Simulation summary

r2SCAN+rVV10 run on Br1 Te1 U1 (Pmmn, orthorhombic) finished: CBM effective mass = 1.40 m_e
DFT-r2SCAN run on B1 Bi3 O9 Te1 (P6₃, hexagonal) finished: CBM effective mass = 0.62 m_e
r2SCAN+rVV10 run on Cl4 Na1 Pd1 (P2₁/c, monoclinic) finished: CBM effective mass = 23.00 m_e
DFT-r2SCAN run on Ag5 F8 In1 (C2/m, monoclinic) finished: CBM effective mass = 0.49 m_e
r2SCAN+rVV10 run on GeAt2 (P-3m1) finished: CBM effective mass = 0.20 m_e
DFT-r2SCAN run on Bi3 In1 Na4 S8 (R-3m, rhombohedral) finished: CBM effective mass = 0.36 m_e
DFT-r2SCAN run on Cd2 O6 Pd1 Pu1 (C2/m, monoclinic) finished: CBM effective mass = 4.70 m_e
DFT-r2SCAN run on Nd1 O14 P5 (Pmna, orthorhombic) finished: CBM effective mass = 0.58 m_e